DFT results

- TlAgBaCl6 (space group P312, No. 149): r²SCAN+rVV10 number of electrons in occupied 6s states per Tl atom 1.0, band center ε_6s − E_VBM of occupied Tl states -6.88 eV, number of electrons in occupied 6p states per Tl atom 1.3, number of electrons in occupied 4d states per Ag atom 9.9, band center ε_4d − E_VBM of occupied Ag states -1.48 eV, number of electrons in occupied 5p states per Ba atom 6.0